| crystal | symmetry | case | functional | remark | result |
|---|---|---|---|---|---|
| La2Si2O7 | C2/m | - | HSE | - | calculated smallest direct gap 6.31 eV |
| Cu4Au2Te | P4/nmm | (001) surface | the study of adsorption in HSE06+D4 (starting from r2SCAN's structures) | - | hydrogen adsorption energy E_ads at the HSE06-D4 level 1.06 eV; adsorption energy E_ads of CO calculated using HSE06 with the D4 dispersion correction -0.71 eV; E_ads(H) − E_ads(CO) (HSE06+D4) 1.77 eV |
| TaSe3 (tantalum triselenide) | P21/m, No. 11 | - | r2SCAN+D4 | - | theoretical density 7.92 g/cm^3; decomposition energy ΔE_d (compound minus competing phases) 12 meV per atom; DOS at the Fermi level 0.15 per eV per atom |
| LaCu3Se3 | Pnma, No. 62 | hydrogen at an interstitial site (H_i) | the study of a defect in HSE06 (with r2SCAN's lattice and size correction) | - | depth of the defect donor level from the conduction band edge (HSE06 hybrid functional) 1.13 eV; acceptor transition level of the defect above the valence band maximum (HSE06) 0.43 eV; deepest defect level from the nearest band edge (HSE06) 0.43 eV; HSE06 formation energy of H_i⁺ at the VBM (H2 gas reference) 1.57 eV |
| KIrTe2 | R-3m, No. 166 | - | r2SCAN+rVV10 | - | theoretical density 7.30 g/cm^3; decomposition energy ΔE_d (compound minus competing phases) 51 meV per atom; cohesive energy per atom 3.97 eV/atom |
| Cu2InS3 | Cc, No. 9 | - | r²SCAN | - | E_form -0.53 eV/atom |
| Tl2CuVSe4 | Fddd | (013) surface | r2SCAN+rVV10 | - | specific surface energy 0.28 J/m² |
| Ni2MoO6 | P321, No. 150 | - | r2SCAN+U | - | bulk modulus B_0 177 GPa |
| TcGe | P213, No. 198 | (100) surface plane | r²SCAN | - | specific surface energy 1.94 J/m² |
| KAgSc2O4 | P-3m1, No. 164 | - | r2SCAN+rVV10 | - | calculated band gap 3.26 eV |
| NbMnCo | Imma | (301) surface | r²SCAN | - | work function φ 4.11 eV |
| CoHf(BO3)2 | R-3, No. 148 | - | HSE | the magnetic order is undecided | net magnetization 0.00 μB/atom |
| CsW2O6 | Cmmm, No. 65 | (010) surface plane | r²SCAN | - | work function φ 0.45 eV |
| Na6(BO4)(BO3) | P-1, No. 2 | (001) surface plane | r²SCAN | perhaps lowered by a distortion | specific surface energy 0.54 J/m² |
| Bi2CrSiO8 | P21/m, No. 11 | - | r²SCAN | - | volume per atom 14.5 Å³/atom |
| Si5O(PO4)6 (silicon oxide phosphate) | R-3, No. 148 | - | r2SCAN+rVV10 | - | E_form -2.64 eV/atom |
| Han purple (BaCuSi2O6) | I4/mmm, No. 139 | (001) surface plane | r2SCAN+U | - | IP 3.91 eV |
| Ag3Mo2O8 | R-3m, No. 166 | - | r²SCAN | - | calculated band gap 0.00 eV |
| full-Heusler Fe2VGa | - | (311) surface plane | r2SCAN+rVV10 | - | specific surface energy 2.85 J/m² |
| GdLu2H3O3 | I-4m2 | - | PBEsol, at the ground state's structure | - | predicted Ce³⁺ 5d level position below the host CBM 0.73 eV |
| Sr2CrGeO6 | Fm-3m, No. 225 | - | r2SCAN+U | - | volume per atom 11.1 Å³/atom |
| hexagonal Laves phase Mn2Co3Ge | P63/mmc | (10-10) surface | r²SCAN | - | work function φ 4.43 eV |
| Ba2Mg8Mn3Rh6Pd6 | R-3m, No. 166 | - | r2SCAN+rVV10 | the magnetic order is undecided | largest atomic magnetic moment 3.91 μ_B; magnetization 0.13 T; magnitude of the spin polarisation of the Fermi-level density of states 12 %; magnetic energy difference ΔE = E_other − E_FM (lowest-energy other order) -10.7 meV per magnetic atom |
| YSi2 (yttrium disilicide) | Cmcm, No. 63 | - | r²SCAN | - | rigidity modulus 57 GPa; Young's modulus E 141 GPa |
| Ni7Sc2O10 | P-1, No. 2 | - | r2SCAN+U | - | volume per atom 9.9 Å³/atom |
| Mg10Mn3O16 | C2/m, No. 12 | - | a learned potential, on a structure that the potential relaxed and DFT didn't | - | V_MLIP (MLIP-relaxed geometry, not DFT-relaxed) 9.90 Å³/atom; energy of formation ΔE_f from a machine-learned interatomic potential at the geometry optimized with that potential rather than DFT -2.748 eV/atom; ML-potential decomposition energy (negative if stable, structure relaxed by the potential and not by DFT) 18 meV per atom |
| CdBeTe2 | I-42d | interstitial H | r2SCAN+rVV10 | - | binding energy of an extra hydrogen atom to the host lattice -1.78 eV; relaxation volume of one H interstitial 14.3 Å3; change in total magnetization of the cell upon insertion of one H atom 1 μ_B |
| K2SrTeI2 | Ibam | - | r²SCAN | - | net magnetization 0.00 μB/atom |
| Hf2ZrN4 | Cmcm, No. 63 | - | r²SCAN | - | rigidity modulus 139 GPa; Young's modulus E 351 GPa |
| Na2CaAl2SiO4(PO4)2 | Ibca, No. 73 | - | r²SCAN | - | net magnetization 0.00 μB/atom |
| Er6PtI10 | P-1, No. 2 | - | r2SCAN+rVV10 | - | volume per atom 36.1 Å³/atom |
| Ta3Ru8Al3Sn2 | P4/mmm, No. 123 | (112) surface plane | r2SCAN+rVV10 | - | specific surface energy 3.02 J/m² |